amorphous 1:3:2 indium-gallium-zinc oxide, In atom (neighbours O at 2.06, 2.09, 2.16 and 2.24 Å; H at 2.25 Å; nearest metal Zn at 3.06 Å; 2.02 Å from the defect) at an O vacancy holding one H (charge 0; as H on metal; the missing O was bonded to 2 In and 1 Ga; nearest metals In at 1.7 Å, In at 2.0 Å, Ga at 2.2 Å, Zn at 3.4 Å and Zn at 3.5 Å)
functional: LAK on r2SCAN geometries
remark: not checked against measurements; a learned potential made the glass; the isotropic part lacks core polarization; this form is never the stable one in HSE06
isotropic hyperfine interaction with the indium-115 nucleus: 449 MHz
weakest principal hyperfine coupling to the indium-115 nucleus: 419 MHz
intermediate-magnitude principal value of the ¹¹⁵In hyperfine tensor: 423 MHz
largest-magnitude eigenvalue of the In-115 hyperfine matrix: 505 MHz

low quartz (SiO₂), H in an interstitial position next to an As-for-Si substitution (Hᵢ–As_Si), net spin moment: 1 μB for charge +1, 0 μB for charge 0, metastable defect configuration for charge 0
functional: HISS
remark: one charge is never the lowest (negative U); such values missed their lab check
photon energy of vertical emission on electron capture at charge +1, if radiative: 4.17 eV
Franck-Condon photoionization energy for electron release from charge 0: 7.90 eV
vertical photoluminescence energy for hole capture at charge 0: 1.07 eV
E_opt (vertical), hole photoionization to the valence band from charge +1: 4.80 eV

amorphous Al₂O₃ surface with F at an areal density of 7.2 atoms/nm², Cl atom (bonded to Ti; Cl-Ti 2.17 Å) of intact adsorbed TiCl4, θ = 0.90 nm⁻²
functional: r2SCAN+rVV10
remark: one small patch, and a learned potential made the glass; the surface is metastable, as it has a lower form; partly dissociated, with a bond stretched by over 18%; a bond of the surface opens
height z (z = 0 at the top heavy atom of the adsorbate-free surface): 2.3 Å

cubic diamond (C), N on a lattice site (N_C), charge 0, spin 1/2, about C3v symmetry, nucleus: C with 4 C at 1.54 to 1.55 Å, 2.52 Å from the atom with the most spin, mean of 6 alike
functional: r2SCAN on HSE06 geometries
remark: in a test radical the isotropic part was over 25% off the all-electron value
isotropic ¹³C hyperfine coupling constant: 10.2 MHz
dipolar ¹³C hyperfine coupling constant T (A∥ = a_iso + 2T): 1.19 MHz

Ti(CH3CH(CH3)O)4 adsorbed on Al-terminated Al3Ti(110) precovered with 5.9 CH3 per nm², 1.87 nm² cell
functional: RPBE//rev-vdW-DF2
remark: the same calculation in rev-vdW-DF2 missed its lab check on clean surfaces; an adsorbed state may be short-lived; it binds differently on the clean surface
ΔΔE_ads vs. clean surface (positive = weaker binding): 0.87 eV

the reaction Ir(CH2CHCH2)3* + O* → Ir(CH2CHCH2)2(CH2CCH2)* + OH* on Ir(111)
functional: r2SCAN+rVV10//rev-vdW-DF2
remark: the same calculation in rev-vdW-DF2 missed its lab check; a lower path, on which other bonds change too, may exist
barrier height from the separately adsorbed reactants: 1.21 eV

reaction in water with reactants H₃PO₄ and Si(OSiH₃)₄ and products Si(OSiH₃)₃(OP(O)(OH)₂) and SiH₃(OH), in pure water, 1 M undissociated molecules, continuum solvation only
functional: DLPNO-CCSD(T)/CBS//B3LYP-D4 plus ωB97M-V/SMD solvation
remark: checked against only a few measurements
Gibbs free energy of reaction at 25 °C: 16.2 kJ/mol

orthorhombic CoB (space group Pnma, No. 62)
functional: rev-vdW-DF2
remark: not checked against measurements
formation energy per atom: -0.40 eV per atom

a free-standing (011) film of 12 cation layers cut from monoclinic (P21/c) HfO2, bare
functional: r2SCAN+rVV10
remark: not checked against measurements
ECN of cation layer 1 from each surface, averaged over the two sides: 5.3
ECN of cation layer 2 from each surface, averaged over the two sides: 6.4
ECN of cation layer 3 from each surface, averaged over the two sides: 6.8
ECN of cation layer 4 from each surface, averaged over the two sides: 6.8
ECN of cation layer 5 from each surface, averaged over the two sides: 6.8
ECN of cation layer 6 from each surface, averaged over the two sides: 6.8

low-density amorphous InGaZnO₄ (5.24 g/cm³), O atom (neighbours Ga at 1.86 Å (which has 3 O), Zn at 1.87 Å (4 O), In at 2.06 Å (6 O); 2.84 Å from the defect) at an O vacancy (charge 0; the missing O was bonded to 1 In, 1 Ga and 1 Zn; nearest metals Ga at 1.4 Å, Zn at 1.8 Å, In at 2.2 Å, Zn at 3.0 Å and In at 3.5 Å)
functional: r2SCAN
remark: not checked against measurements; a learned potential made the glass; with the core hole its sign may differ
initial-state contribution to the O 1s binding energy shift from the average over O atoms in the defect-free film: -0.42 eV
O 1s binding energy shift without final-state effects, relative to the same atom in the absence of the defect: -0.25 eV

cubic Pd (space group Fm3̄m, No. 225), tensile loading in the [110] direction, uniaxial stress state
functional: r2SCAN
remark: a lower, probably false magnetic state was set aside
tensile modulus at low strain: 118 GPa

oxygen vacancy (V_O) close to the interface between amorphous ZrO₂ and amorphous SiO₂, 2.7 Å from interface 1 on the amorphous ZrO₂ side, bonded to 3 Zr atoms, E_F at the valence-band top of amorphous ZrO₂, relative to molecular O₂
functional: r2SCAN
remark: one site in one model; includes a wider rearrangement of the stack; not converged with the cell's size; not checked against measurements
defect formation energy in charge state +1: 1.79 eV
defect formation energy in charge state 0: 5.68 eV

Ru(0001) (clean surface), ordered monolayer of the carboxylic acid C11H5F17O2 (R-COOH → RCOO* + ½ H2, R = 1H,1H,2H,2H-perfluorodecyl), 2.27 molecules/nm², 1 per cell
functional: BEEF-vdW on rev-vdW-DF2 geometries
remark: this kind of calculation missed its lab check; such changes were mostly too negative
overlayer-induced change in work function ΔW: -0.57 eV

loss of one H atom from adsorbed NH₂ to the surface, forming NH* and H*, on Si-terminated CoSi₂(111)
functional: r2SCAN+rVV10//rev-vdW-DF2
remark: the same calculation in rev-vdW-DF2 missed its lab check
transition-state energy relative to the adsorbed reactant: 1.61 eV

monoclinic (P21/c) ZrO2 with Er on 6.25% of the cation sites and compensating vacancies on 1.56% of the O sites, clamped to the polar phase's (001) plane at -2% biaxial strain, in its own lowest orientation, one quasi-random Zr30Er2O63 cell
functional: LDA
remark: not checked against measurements
pseudocubic lattice parameter, shortest axis: 4.930 Å
b_pc (a_pc ≤ b_pc ≤ c_pc): 5.115 Å
longest edge of the pseudocubic cell: 5.351 Å

SiO2 on Si(111) (model 2), O atom (bonded to 2 Si at 1.61 to 1.62 Å with an angle of 130°; 4.9 Å into the amorphous SiO2 from the interface) in a stack
functional: PBEsol ΔSCF on HSE06 geometries
remark: atoms' shifts narrowly missed their lab check; one small model of the interface
O 1s binding energy shift relative to the average inside the amorphous SiO₂: -0.19 eV
initial-state component of the oxygen 1s chemical shift from the mean peak position inside the amorphous SiO₂: -0.15 eV
total minus initial-state O 1s core-level shift (both relative to the mean line inside the amorphous SiO₂): -0.04 eV